Formula, Space group, System, Functional, S1 exciton binding energy (BSE) [eV], First bright exciton energy above S1 [meV], Total oscillator strength per unit volume of the lowest-energy bright exciton [per nm³], Oscillator strength of the first bright exciton along its strongest polarization direction [per nm³]
Rb2MgCdBr6, P4/m, gap: HSE06, the Bethe-Salpeter equation (on r²SCAN's bands), 0.427, 0.000, 0.73, 1.1